DFT results

[DFT-r2SCAN] monoclinic AsMo₄S₂₃Ta₈ [Cm, monoclinic]: largest atom-resolved magnetic moment = 0.54 Bohr magnetons, J_s = 0.00 T, absolute DOS spin polarization at E_F = 0.00 %, min(E_non-FM) − E_FM = -28 meV per magnetic atom
[DFT-r2SCAN] monoclinic Lu₃Ni₂ [C2/m, monoclinic]: bulk modulus = 72 GPa
[NEVPT2] rhombohedral MgO₆V₂ [R3̄, rhombohedral]: Ni²⁺ ³A_2 → ³T_2 transition energy = 1.09 eV, position of the ³A_2(³F) → ³T_1(³F) band of Ni²⁺ = 1.86 eV, Ni²⁺ ³A_2 → ³T_1(P) transition energy = 3.45 eV
[r²SCAN+rVV10] orthorhombic InLaS₃SeSr [Pmc2₁, orthorhombic]: heat of formation = -1.85 eV atom⁻¹
[DFT-r2SCAN] tetragonal Pd₃Ru₄V₈ [I4/mmm, tetragonal] (remark: the magnetic order is undecided): magnetization M = 0.00 μ_B/atom
[DFT-r2SCAN] orthorhombic Hf₂LiN₃ [Immm, orthorhombic]: heat of formation = -1.78 eV atom⁻¹
[r²SCAN+rVV10] GaBrCl2 [Fddd]: heat of formation = -1.19 eV atom⁻¹
[DFT-r2SCAN] monoclinic O₁₅Ti₈ [C2/m, monoclinic]: density = 4.01 g cm⁻³, decomposition energy (negative if stable) = 12 meV per atom, atomization energy per atom = 6.77 eV atom⁻¹, N(E_F) = 0.14 per eV per atom
[DFT-r2SCAN] cubic Ag₃KSe₂ [Fd3̄m, cubic]: density = 5.56 g cm⁻³, decomposition energy (negative if stable) = 23 meV per atom, atomization energy per atom = 2.91 eV atom⁻¹
[the study of a defect (r²SCAN+rVV10, against HSE06's band edges)] K8Ag8Mg8HfSn7O32 [P1], Pd on Ag's site: mid-gap defect formation energy in the most favourable chemical-potential limit = 1.94 eV
[DFT-HSE06] orthorhombic CdO₆Sn₂Zn [Pmc2₁, orthorhombic]: computed VBM–CBM gap = 2.73 eV
[DFT-r2SCAN] (100)-oriented monoclinic Ba₂CrFeLa₂O₁₂Ti₂ surface [Pm, monoclinic]: surface energy γ = 1.26 J/m2
[DFT-r2SCAN] hexagonal FeIr₂Zn [P6̄m2, hexagonal]: largest atom-resolved magnetic moment = 3.12 Bohr magnetons, J_s = 0.00 T, absolute DOS spin polarization at E_F = 0.00 %, min(E_non-FM) − E_FM = -58.9 meV per magnetic atom
[DFT-r2SCAN] Pb2MnO4 [P42/mbc]: heat of formation = -1.58 eV atom⁻¹
[r²SCAN+rVV10, against HSE06's band edges] HgZn3Se3S [Cm], interstitial H: depth of the donor charge transition level from the CBM = 0.11 eV, acceptor level above the VBM = 1.68 eV, deepest defect energy level (above the VBM or below the CBM, whichever is closer) = 0.11 eV, defect formation energy of interstitial hydrogen in the +1 charge state for E_F at the top of the valence band = 0.45 eV
[DFT-PBEsol] trigonal CTi₂ [P3̄m1, trigonal], compare: mixture: PBEsol equilibrium volume = 12.95 Å3/atom, energy of formation ΔE_f (GGA-PBEsol) = -0.652 eV atom⁻¹
[DFT-r2SCAN] rhombohedral BiGd₃O₆ [R3̄, rhombohedral]: heat of formation = -3.06 eV atom⁻¹
[DFT-PBEsol] NbCoSi [Pnma]: magnetization M = 0.00 μ_B/atom
[DFT-r2SCAN] LaRuSi2 [Cmcm], (010) surface: work function = 4.63 eV
[DFT-r2SCAN] hexagonal Ca₃N₃Re [P6₃/m, hexagonal] (remark: the magnetic order is undecided): largest atom-resolved magnetic moment = 0.39 Bohr magnetons, J_s = 0.19 T, absolute DOS spin polarization at E_F = 94 %
[r²SCAN+U] Na2VSi2O7 [C2/c]: shear modulus μ = 55 GPa, tensile modulus = 138 GPa
[the study of a defect (r²SCAN, against HSE06's band edges, with one trapped carrier's self-interaction removed)] rhombohedral AlNOZn [R32, rhombohedral], beryllium substitutional on aluminum: formation energy of the dopant with the Fermi level at midgap = 1.93 eV
[r²SCAN+rVV10] CsRbAgNbS4 [C2/c]: CBM effective mass = 3.95 m0
[r²SCANh] rhombohedral AlO₆Y₃ [R3̄, rhombohedral]: magnetization M = 0.00 μ_B/atom
[DFT-r2SCAN] (101̄1)-oriented rhombohedral NbNi surface [R3̄m, rhombohedral]: surface energy γ = 2.61 J/m2
[DFT-r2SCAN] tetragonal Ge₂HfNi₂Zr [P4̄m2, tetragonal]: shear modulus μ = 90 GPa, tensile modulus = 226 GPa
[DFT-r2SCAN] CaLaNiN [Cmcm]: magnetization M = 0.00 μ_B/atom
[RPBE] (001)-oriented tetragonal Ga₄TmZr surface [I4̄m2, tetragonal]: non-dissociative N₂ adsorption energy with the RPBE functional = -0.29 eV
[a learned potential, on slabs that it relaxed and DFT didn't] monoclinic Si₁₃Ta₂₀ [C2/c, monoclinic]: Wulff-averaged surface energy from slabs optimized by a machine learning interatomic potential without DFT relaxation = 2.58 J/m2, Wulff area fraction of the main facet family from slabs relaxed with a machine-learning potential but not with DFT = 24 %, flatness of the Wulff construction from slabs optimized with a machine-learned interatomic potential and not with DFT = 1.32, Wulff shape elongation (MLIP-relaxed slabs, no DFT relaxation) = 1.01, sphericity of the equilibrium crystal shape from slabs relaxed with a machine-learning potential rather than DFT = 0.95
[DFT-r2SCAN] tetragonal Cu₄Sn₄Zr₃ [I4̄2m, tetragonal]: computed VBM–CBM gap = 0.00 eV
[DFT-r2SCAN] hexagonal B₁₆PuY₇ [P6/mmm, hexagonal]: heat of formation = -0.59 eV atom⁻¹
[the study of a defect (r²SCAN, against HSE06's band edges)] triclinic Ba₆Cu₅Ge₄Li₅MgS₂₄Si₂ [P1, triclinic], phosphorus substitutional on sulfur: mid-gap defect formation energy in the most favourable chemical-potential limit = 0.99 eV, photon energy at the acceptor emission maximum = 1.69 eV